First-principles data

Q: What does r²SCAN+rVV10 give for a surface Cl atom (bonded to Al of the adsorbate; 3.0 Å above the adsorbate-free surface's top heavy atom) beside reacted AlMe2(OiPr) (split into C4H10AlClO (with Cl from the slab, with no bond to the surface) and CH3 (on Si)) on Si(111), with one Cl on each top Si atom (coverage 0.87 per nm²) (remark: other products may be lower)?
A: The bond length Cl-Al (to the adsorbate) is 2.11 Å.